Crystal	Symmetry	Case	Theory	d_max from Te to its first coordination shell [angstrom]	Mean lateral strain ε_lat [%]
PtSnS2Te2	No. 10	-2.4% strain applied along the [100] axis	r2SCAN+D3(BJ)	2.850	0.399